HgBe4TeSe3 [P3m1], temperature: 300 by HSE06 => lattice thermal conductivity in its best direction at 300 K by the Boltzmann equation in HSE06 20.18 W/(m K), mean lattice thermal conductivity with one isotope of each element at 300 K by the Boltzmann equation in HSE06 18.07 W/(m K), share of the heat-carrying phonons' scattering that is by four-phonon collisions at 300 K by the Boltzmann equation in HSE06 12.3 %, free path beyond which half of the heat is carried at 300 K by the Boltzmann equation in HSE06 41.6 nm, lattice thermal conductivity along a at 300 K by the Boltzmann equation in HSE06 20.18 W/(m K), lattice thermal conductivity along b at 300 K by the Boltzmann equation in HSE06 20.18 W/(m K)
ZrSn2O6 [P-31m] by DD-r2SCANH with spin-orbit coupling => computed band gap 6.0 eV